At the DD-PBE0 on HSE06 geometries level, platinum incorporated on the indium sublattice in cubic indium phosphide (F-43m, cubic) (charge +1, spin 1, about Cs symmetry, nucleus: In with 4 P at 2.55 to 2.61 Å, 4.17 Å from the atom with the most spin) (remark: the ground state is unsure; the isotropic part lacks core polarization) shows an indium-115 isotropic HFC constant of 58.9 MHz and a ¹¹⁵In dipolar hyperfine coupling T (A∥ = A_iso + 2T) of 6.48 MHz. According to PBEsol on HSE06 geometries, silver incorporated on the indium sublattice in bixbyite indium oxide (Ia-3, cubic) (charge -1, spin 1/2, on the In site with 6 O at a mean 2.19 Å, about C2 symmetry, nucleus: In with 6 O at 2.15 to 2.19 Å, 3.75 Å from the atom with the most spin, mean of 2 alike) (remark: the isotropic part lacks core polarization) has an indium-115 isotropic HFC constant of 3.37 MHz and a ¹¹⁵In dipolar hyperfine coupling T (A∥ = A_iso + 2T) of 1.97 MHz.